Si(111) surface with each topmost Si atom bonded to one H atom, etch step (*Si)GeHF2 + HF(g) → *SiH + GeHF3(g) (HF breaking the last Ge-Si back bond), 1.15 nm² supercell by r2SCAN+rVV10 => equilibrium length of the product's new Si-H bond 1.50 Å